- AgAu2Ni2Sn [Imm2]: PET-OMat-S (machine-learned potential) (remark: doubtful: the cell and its end members may not have kept one structure) formation energy referenced to the F-43m phases of AgNi4Sn and AgAu4Sn 33.28 meV per atom
- ZrMo3N2 [Amm2]: HSE06 hybrid DFT average DOS within approximately ±0.2 eV of the Fermi level 0.341 states/eV per atom
- CdPb6STe6 [R3m], ε_biax = -0.75% in the (0001) plane: MACE-MPA-0 (machine-learned potential) (remark: without LO-TO splitting) highest optical phonon frequency at Γ 208 cm^-1
- AlPt2Si2 [C2/m]: DFT (PBEsol) K_0 163 GPa
- BaBeHSb [P3m1]: WC (remark: doubtful: it includes the strain energy of another functional's geometry) E_f -0.65 eV/atom
- As2Ba2Sr [P-3m1]: RPA@r2SCAN (remark: doubtful: it includes the strain energy of another functional's geometry) E_f -1.22 eV/atom
- CInTiV [P-3m1]: PET-OMAD-S (machine-learned potential) mean atomic volume 13.8 Å^3/atom
- RhPt3Zn4 [P4/mmm]: PET-OMat-S (machine-learned potential) lowest zone-center optical phonon frequency (negative if imaginary) 65.57 cm^-1
- Al3Ir4Ti [I4/mmm]: HSE06 hybrid DFT (remark: doubtful: it relaxed to a cell whose proportions differ from the given one's by over 8%; without LO-TO splitting) highest optical phonon frequency at Γ 369 cm^-1
- dititanium carbide [R-3m]: PET-OMAD-S (machine-learned potential) K_0 127 GPa
- potassium azide [R-3m], +2.25% [1-100]/[11-20] shear strain: r2SCAN meta-GGA E_strained − E_unstrained 0.164 meV per atom, shear stress component 0.115 GPa
- AlGa2P3 [I-4m2], at p = 4.5 GPa: GFN1-xTB (tight binding) mean atomic volume 20.9 Å^3/atom
- inverse perovskite InLa3O, +2.25% axial strain in the [110] direction: r2SCAN meta-GGA average DOS within approximately ±0.2 eV of the Fermi level 0.598 states/eV per atom, E_strained − E_unstrained 4.011 meV per atom, σ (uniaxial, tension positive) 2.099 GPa
- PbBr3 [C2/m]: evGW0@PBEsol theoretical E_g (direct) 3.639 eV
- NaPSr [F-43m]: r2SCANh theoretical E_g (direct) 2.662 eV
- Hg2MgS4Zn [Cm]: HISS conduction-band effective mass 0.17 m_e
- Ni2GeSb [P-6m2]: r2SCAN meta-GGA (remark: doubtful) average DOS within approximately ±0.2 eV of the Fermi level 0.483 states/eV per atom
- AlAs2Ga3GeSe [Cm]: AK13 conduction-band effective mass 0.12 m_e
- HfS10W4 [C2/m]: r2SCAN+rVV10+SOC (remark: doubtful: it includes the strain energy of another functional's geometry) E_f -0.97 eV/atom
- F5HgIn [Cmcm]: r2SCAN meta-GGA conduction-band effective mass 0.44 m_e
- CaCuZn2 [R3m]: r2SCAN meta-GGA (remark: doubtful: two programs disagree under PBEsol) cell length c 15.17 Å
- Cs2KLa3Te6 [C2/m]: r2SCAN meta-GGA static dielectric constant 12.2
- HgBe3S3Se [R3m], -2% uniaxial strain along [11-20]: r2SCAN meta-GGA E_strained − E_unstrained 2.425 meV per atom, σ (uniaxial, tension positive) -2.247 GPa
- Ca2SnTe3 [Immm], +2% axial strain in the [010] direction: DFT (PBEsol) mean atomic volume 32.0 Å^3/atom
- rubidium hexafluororuthenate(V) [R-3m]: MACE-MPA-0 (machine-learned potential) (remark: without LO-TO splitting) highest optical phonon frequency at Γ 608 cm^-1
- GeSi5Ta2Ti [C2]: DFT-LDA average DOS within approximately ±0.2 eV of the Fermi level 0.250 states/eV per atom
- ScNbMoGa [P4mm]: DFT (PBEsol) elastic Debye temperature θ_D 352.5 K
- Ga5IrTi3 [P-62m]: DFT (PBEsol) C33 207.3 GPa, C44 92.79 GPa, isotropic Poisson ratio (VRH) 0.299, aggregate compressional wave velocity V_P 5.211 km s⁻¹, transverse sound velocity v_t of the polycrystalline aggregate 2.788 km s⁻¹, elastic Debye temperature θ_D 372.4 K
- Fr4Au4SeS3 [Imm2]: DFT (PBEsol) mean high-frequency relative permittivity 4.728, n_∞ (orientational average) 2.174
- cubic BaMoO3: HSE12s+SOC mean atomic volume 12.8 Å^3/atom
- NaCuHgSnSe4 [I-4], -2.4% biaxial strain in the (110) plane: HSE06 hybrid DFT mean atomic volume 27.0 Å^3/atom
- Ga2MgSe3Te [P1], +1.5% [010] uniaxial strain, lateral dimensions fixed: r2SCAN meta-GGA E_strained − E_unstrained 0.993 meV per atom, σ (uniaxial, tension positive) 0.770 GPa